Simulation summary

At the PBEsol level, Sc2Se3 (scandium(III) selenide) (Immm, no. 71) shows a volume of 23.4 Å³/atom.
At the PET-OMat-S (machine-learned potential) level, Sc4Ta4Sn3Ge (I4mm) shows a lowest zone-center optical phonon frequency (negative if imaginary) of 53.93 cm-1.
According to MACE-MPA-0 (machine-learned potential), ZnSnP2 (zinc tin phosphide) (R3m, no. 160) has a volume of 23.1 Å³/atom.
According to SevenNet-l3i5 (machine-learned potential), SbVO4 (I41/amd) (remark: without LO-TO splitting) has a highest Γ-point phonon frequency of 827 cm-1.